compound, symmetry, case, functional, remark, energy of formation [eV]
Ti3Co3Ge2Si, P3, "neutral Co-on-Ge antisite (next to 3 Co and 6 Ti), 27-atom cell, from the pure elements", PBE+D2, doubtful: it includes the strain energy of another functional's geometry, 1.83